First-principles data

Task: estimate the r²SCAN result for a near-interface Ga dangling bond (three N neighbours) with an extra F, SiO$_{2}$ on polar-face Al$_{0.25}$Ga$_{0.75}$N (0.5 Å into the Al0.25Ga0.75N from interface 1, the metal face, (0001), of Al0.25Ga0.75N against SiO2) (remark: one site in one model; the site was built around H, so may be tight; a lower structure may be missing; the passivant doesn't stay bonded at the defect; the defect moves or rebonds away from this site; not checked against measurements).
Answer: binding energy (positive if bound) relative to interstitial F 4.8 Å into the Al0.25Ga0.75N (Fermi level at the VBM of Al0.25Ga0.75N) 4.11 eV